DFT results

With r2SCAN+rVV10, we obtain for the etch step (*O)2Si(CH3)2 + HCl(g) → (*O)SiCl(CH3)2 + *OH (HCl breaking the Si-O back bond) on a-SiO2 with Si-CH3 species at an areal density of 4.1 nm⁻² (attack on the 1.65 Å bond of the Si with pre-reaction bonds to O (1.64, 1.65 Å) and C (1.84, 1.85 Å), in a cell of 1.45 nm²) (remark: one patch of a glass that a learned potential made; one site of one small amorphous model) a ZPE correction to the activation energy from the adsorbed state of 0.08 eV, a ΔE_ZPE of the transition state vs. separated reactants of 0.12 eV and a ZPE correction to the reactant adsorption energy of 0.04 eV.
Calculations on the etch step (*Si)2(*SiCl)GeCl → the surface without it + GeCl2(g) (GeCl2 leaving, with its neighbour's Cl) on Si0.5Ge0.5(100)-(2×1), with one Cl on each dimer atom (at a site where one Ge atom starts bonded to Cl at 2.16, Si at 2.40, Si at 2.41, Si at 2.46 Å, 1.22 nm² cell) with r2SCAN+rVV10 (remark: one random arrangement of the alloy; other bonds change too; the saddle covers only part of the step; the saddle may be that of another motion) yield a zero-point correction to the activation barrier of -0.08 eV.
With r2SCAN+rVV10, we obtain for the reaction C2H5* → H* + C2H4(g) (β-hydride elimination; the group's β H atom goes to the Si atom that bore the alkyl) at the two atoms of one dimer (Si-C2H5 and Si-H) on H-terminated Si(001)-(2×1) except at the reaction site (in-plane supercell area 2.36 nm²) a zero-point correction to the activation barrier of -0.16 eV and a difference in zero-point energy between the separated products and the reactant state (products minus reactant) of -0.18 eV.
Calculations on the etch step (*Ge)(*GeH)2GeF + HCl(g) → (*Ge)(*GeH)GeClF + *GeH2 (HCl breaking the Ge-Ge chain bond) on Ge(110), with one H on each top Ge atom (1.36 nm² cell) with r2SCAN+rVV10 yield a ZPE correction to the activation energy from the adsorbed state of -0.12 eV, a ΔE_ZPE of the transition state vs. separated reactants of -0.08 eV, a ZPE correction to the reactant adsorption energy of 0.04 eV and a ΔE_ZPE for forming the product from the separated reactants of 0.05 eV.
Calculations on the reaction N-MoCl4* + N2H4 → N-MoCl3(NHNH2)* + HCl (co-reactant's ligand exchange; following N-H* + MoCl5 → N-MoCl4* + HCl; the grafted Mo is bonded to one N of the surface; one surface proton has also moved) on β-Si3N4(0001) surface with 6.0 NH2/nm² and 6.0 NH/nm² (in-plane supercell area 1.50 nm²) with r2SCAN+rVV10 (remark: the saddle may be that of another motion) yield a zero-point energy correction to the activation energy from the adsorbed state of -0.17 eV and a ΔE_ZPE of the TS with respect to the separated reactants of -0.08 eV.